Computed values

Boltzmann equation in PET-MAD, on a structure that the potential relaxed and DFT didn't predicts that rhombohedral CaCl6Ti in R-3 (temperature: 300) has a coherence (tunnelling) conductivity normalised to total κL at 300 K (BTE, MLIP force constants) of 16.00 %, a fraction of the scattering of heat-carrying phonons arising from four-phonon (4ph) processes at 300 K in a Boltzmann transport calculation with a machine learning interatomic potential (MLIP) of 17.0 %, a MFP below which phonons contribute 50% of κ_lat at 300 K (ML potential, BTE) of 16.3 nm, an a-axis lattice thermal conductivity at 300 K (BTE, machine-learned potential) of 1.63 W/m·K, a κ_lat along the b axis at 300 K from the phonon Boltzmann equation with a machine-learned potential of 1.63 W/m·K and a κL,c(300 K) from MLIP + phonon BTE of 1.88 W/m·K.
Boltzmann equation in PET-MAD, on a structure that the potential relaxed and DFT didn't predicts that monoclinic BaLi2O8W2 in P2_1/c (temperature: 300) has a coherence (tunnelling) conductivity normalised to total κL at 300 K (BTE, MLIP force constants) of 40.78 %, a fraction of the scattering of heat-carrying phonons arising from four-phonon (4ph) processes at 300 K in a Boltzmann transport calculation with a machine learning interatomic potential (MLIP) of 24.9 %, a MFP below which phonons contribute 50% of κ_lat at 300 K (ML potential, BTE) of 10.9 nm, an a-axis lattice thermal conductivity at 300 K (BTE, machine-learned potential) of 0.91 W/m·K, a κ_lat along the b axis at 300 K from the phonon Boltzmann equation with a machine-learned potential of 0.69 W/m·K and a κL,c(300 K) from MLIP + phonon BTE of 0.80 W/m·K.
Boltzmann equation in PET-MAD, on a structure that the potential relaxed and DFT didn't predicts that tetragonal F7Mo2Rb in I4/mmm (temperature: 300) has a coherence (tunnelling) conductivity normalised to total κL at 300 K (BTE, MLIP force constants) of 7.81 %, a fraction of the scattering of heat-carrying phonons arising from four-phonon (4ph) processes at 300 K in a Boltzmann transport calculation with a machine learning interatomic potential (MLIP) of 13.0 %, a MFP below which phonons contribute 50% of κ_lat at 300 K (ML potential, BTE) of 11.4 nm, an a-axis lattice thermal conductivity at 300 K (BTE, machine-learned potential) of 3.86 W/m·K, a κ_lat along the b axis at 300 K from the phonon Boltzmann equation with a machine-learned potential of 3.86 W/m·K and a κL,c(300 K) from MLIP + phonon BTE of 1.05 W/m·K.
Boltzmann equation in PET-MAD, on a structure that the potential relaxed and DFT didn't gives triclinic zinc molybdenum oxide (ZnMoO4) in P-1 (temperature: 300) a coherence (tunnelling) conductivity normalised to total κL at 300 K (BTE, MLIP force constants) of 49.02 %, a fraction of the scattering of heat-carrying phonons arising from four-phonon (4ph) processes at 300 K in a Boltzmann transport calculation with a machine learning interatomic potential (MLIP) of 24.4 %, a MFP below which phonons contribute 50% of κ_lat at 300 K (ML potential, BTE) of 6.6 nm, an a-axis lattice thermal conductivity at 300 K (BTE, machine-learned potential) of 1.17 W/m·K, a κ_lat along the b axis at 300 K from the phonon Boltzmann equation with a machine-learned potential of 1.11 W/m·K and a κL,c(300 K) from MLIP + phonon BTE of 0.88 W/m·K.
Boltzmann equation in PET-MAD, on a structure that the potential relaxed and DFT didn't predicts that β-NaFeO2-type zinc germanium dinitride (temperature: 300) has a coherence (tunnelling) conductivity normalised to total κL at 300 K (BTE, MLIP force constants) of 0.34 %, a fraction of the scattering of heat-carrying phonons arising from four-phonon (4ph) processes at 300 K in a Boltzmann transport calculation with a machine learning interatomic potential (MLIP) of 3.6 %, a MFP below which phonons contribute 50% of κ_lat at 300 K (ML potential, BTE) of 448.5 nm, an a-axis lattice thermal conductivity at 300 K (BTE, machine-learned potential) of 65.53 W/m·K, a κ_lat along the b axis at 300 K from the phonon Boltzmann equation with a machine-learned potential of 63.56 W/m·K and a κL,c(300 K) from MLIP + phonon BTE of 70.20 W/m·K.